First-principles data

MACE-MPA-0 (machine-learned potential) predicts that Ba3FeNb2O9 (P-3m1, trigonal) (remark: without LO-TO splitting) has a highest optical phonon frequency at Γ of 731 cm-1.
SevenNet-0 (machine-learned potential) predicts that MnPtCu2 (I4/mmm, tetragonal) (remark: without LO-TO splitting) has a highest optical phonon frequency at Γ of 199 cm-1.